First-principles data

According to r²SCAN + a Boltzmann size-effect model, rock-salt SnP (monocrystalline with (001) top facet, current flow along [110], zero surface specularity) (remark: not checked against measurements; its bulk resistivity comes from a calculation that missed its lab check) has a thin-film resistivity at 295 K and 5 nm thickness of 13.7 μΩ·cm, a thin-film resistivity at 295 K and 10 nm thickness of 11.5 μΩ·cm and a thin-film resistivity at 295 K and 20 nm thickness of 10.3 μΩ·cm.
At the r²SCAN + a Boltzmann size-effect model level, Al3Ir (No. 194) ((10-11) single crystal, in-plane transport perpendicular to [-12-10], fully diffuse surface scattering (p = 0)) (remark: not checked against measurements; its bulk resistivity comes from a calculation that missed its lab check; the lattice has imaginary phonons at 295 K in one or more functionals) shows a thin-film resistivity at 295 K and 5 nm thickness of 66.6 μΩ·cm, a thin-film resistivity at 295 K and 10 nm thickness of 50.5 μΩ·cm and a thin-film resistivity at 295 K and 20 nm thickness of 40.9 μΩ·cm.